DFT (r2SCAN) predicts that BaPd2SnAs in P4/nmm, No. 129 has an imaginary dielectric function ε_2 (interband only) at 0.5 eV of 42, an imaginary dielectric function ε_2 (interband only) at 0.75 eV of 35, an imaginary dielectric function ε_2 (interband only) at 1 eV of 25, an imaginary dielectric function ε_2 (interband only) at 1.25 eV of 17, an imaginary dielectric function ε_2 (interband only) at 1.5 eV of 16 and an imaginary dielectric function ε_2 (interband only) at 2 eV of 9.3.